DFT results

Formula	Space group	System	Theory	DOS within ~0.4 eV of E_F [states/eV per atom]
C₆Hf₃NbTa₂	#2	neutral vacancy on the Ta sublattice, supercell size: 24 atoms	r2SCAN meta-GGA	0.226
MgNiP	#129	Mg-site Al, on 1 of 16 sublattice sites	DFT (PBEsol)	0.508
Sr2MgGa3Sn4	P-4m2	neutral Sr-on-Sn antisite (site 2 of 3), 30-atom cell	HSE06 hybrid DFT	0.288
Mn₆N	#12	neutral C interstitial, supercell size: 28 atoms	r2SCAN meta-GGA	1.102
InAl5	P4/mmm	Si substituting for Al (site 1 of 3), 1 in 20	r²SCAN+SOC	0.372
CCuGaLaOs₂	#99	-	MS1	0.444
V₁₃W₃	#38	-	MS1	1.412
SV	#187	neutral H interstitial, supercell size: 36 atoms	rVV10	0.714
Ge₂PS₃Sc₆	#2	S-site I (site 2 of 2), on 1 of 9 sublattice sites	HSE06 hybrid DFT	0.216
Mo₄NbP₆Ta	#187	-	SOGGA	0.435
CrB-type BNb	-	B-site S, on 1 of 14 sublattice sites	HSE06 hybrid DFT	0.257
Ba₂In₅SnSr₃	#187	-	N12	0.494